tetragonal Pt9PdV2 (P4/mmm, No. 123) by DFT (r2SCAN) -> Néel temperature 252 K, MFA critical temperature T_c 336 K, energy width of the spin-wave spectrum 352 meV, speed of the fastest magnons 35 km/s
MnGaF5·2H2O (Imma) by r2SCAN with spin–orbit coupling -> MAE per unit volume 0.017 MJ/m³, magnetocrystalline anisotropy (MCA) 0.014 meV per magnetic atom
monoclinic BaMn2O9P2 (C2, No. 5) by r2SCAN+U -> single-axis rms displacement u_rms (Ba, 0 K) 0.039 Å, single-axis rms displacement u_rms (Mn, 0 K) 0.042 Å, single-axis rms displacement u_rms (P, 0 K) 0.041 Å, single-axis rms displacement u_rms (O, 0 K) 0.059 Å
Mg3V2O8 (R-3m), Tm on Mg's site, in the growth that favours it most by r2SCAN with HSE06 band edges (remark: further charges may be stable) -> defect formation energy E^f for a mid-gap Fermi level 0.60 eV
orthorhombic Ga4IrNiSr2 (Amm2, No. 38), 193Ir nuclear gamma resonance (NGR) spectrum by DFT (r2SCAN) -> Ir quadrupole splitting 2.97 mm/s, Ir-site V_zz 19.0 ×10²¹ V/m², Ir-site field-gradient asymmetry parameter 0.27
trigonal NpHgS2 (P-3m1, No. 164) by r2SCAN+rVV10 -> calculated E_g (with SOC) 0.39 eV
C36H36N2Si2 (P-1) by r2SCAN+rVV10 shifted to the HSE06 gap -> photon energy hν at the 10 per micron onset of direct absorption 2.71 eV
orthorhombic Ga3Fe4V (Fmmm, No. 69) by r2SCAN with spin–orbit coupling -> MAE per unit volume 0.0030 MJ/m³, magnetocrystalline anisotropy (MCA) 0.0005 meV per magnetic atom